Calculations on the (21-30) surface of In3GaN4 in P63mc with r2SCAN+rVV10 yield a surface formation energy of 1.77 J/m^2. With r2SCAN meta-GGA, we obtain for Y2Mn2B7C in Pmc2_1 an E_f of -0.58 eV/atom. Calculations on SrPoO3 in P2_12_12_1 with r2SCAN meta-GGA yield a lowest formation energy of an A_B + B_A antisite defect pair of 0.80 eV. With HSE06 hybrid DFT, we obtain for CrTi3O8 in Cmmm an E_f of -2.83 eV/atom.